DFT results

| compound | system | theory | remark | result |
|---|---|---|---|---|
| reaction Hf(HN(CH3)2)(N(CH3)2)2(NH2)* → Hf(N(CH3)2)2(NH2)* + HN(CH3)2* on Hf/N-terminated HfN(100) | - | optB88-vdW//rev-vdW-DF2 | the same calculation in rev-vdW-DF2 missed its lab check; the barrier may be far too high, as the top wasn't joined to the reactant; no saddle, as the path falls straight to the products | barrier along the proposed path, relative to the adsorbed reactant 0.76 eV |
| surface reaction AlCl3(ads) → AlCl2(ads) + Cl(ads) on Al/Co-terminated CoAl(110) with 17.6 Co adatoms per nm² | slab area 0.91 × 10⁻¹⁴ cm² per cell | rev-vdW-DF2 | this method missed its lab check on clean surfaces' barriers; an adsorbed state may be short-lived; it may split as it lands; no saddle was found on the path; further bonds break past the saddle | barrier along the proposed path, relative to the adsorbed reactant 0.25 eV |
| HCOOH(a) → COOH(a) + H(a) on Ru(0001) precovered with 2.9 trimethylenemethane/nm² | 1.02 nm² cell, tmm: trimethylenemethane | RPBE//rev-vdW-DF2 | the barrier may be far too high, as the top wasn't joined to the reactant; no saddle, as the path falls straight to the products; the reactant is unbound in this method, so this means little | barrier along the proposed path, relative to the adsorbed reactant 0.36 eV |
| the reaction Al(CH3)F2* → AlF2* + CH3* on Mo(110) | - | r2SCAN+rVV10//rev-vdW-DF2 | the same calculation in rev-vdW-DF2 missed its lab check; no saddle, as the path falls straight to the products | barrier along the proposed path, relative to the adsorbed reactant 0.16 eV |
| the reaction Al(CH3CH(CH2)CH3)2I* → Al(CH3CH(CH2)CH3)I* + CH3CH(CH2)CH3* on Al/Cu-terminated η2-CuAl(001) (axes b < c < a) | - | RPBE//rev-vdW-DF2 | no saddle was found on the path | barrier along the proposed path, relative to the adsorbed reactant 0.06 eV; maximum energy along the proposed reaction path, relative to the gas-phase reactant -0.34 eV |
| the reaction MoI3* → MoI2* + I* on Si-terminated hexagonal MoSi2(10-11) | - | optB88-vdW//rev-vdW-DF2 | the same calculation in rev-vdW-DF2 missed its lab check; the surface itself rearranges; no saddle, as the path falls straight to the products; the top lies below the separated reactants or products | barrier along the proposed path, relative to the adsorbed reactant -0.01 eV |
| the reaction SiHOC(CF3)(CHC(CF3)(O))* → SiOC(CF3)(CHC(CF3)(O))* + H* on Ir(100) | - | rev-vdW-DF2 | this method missed its lab check; the barrier may be far too high, as the top wasn't joined to the reactant; no saddle, as the path falls straight to the products | barrier along the proposed path, relative to the adsorbed reactant 0.83 eV |
| surface reaction NbBr5* → NbBr4* + Br* over Si-terminated NbSi2(10-12) with a preadsorbed Br density of 6.5 per nm² | slab area 1.53 × 10⁻¹⁴ cm² per cell | r2SCAN+rVV10//rev-vdW-DF2 | the same calculation in rev-vdW-DF2 missed its lab check on clean surfaces' barriers; the surface itself rearranges; the barrier may be far too high, as the top wasn't joined to the reactant; no saddle, as the path falls straight to the products | barrier along the proposed path, relative to the adsorbed reactant 0.46 eV |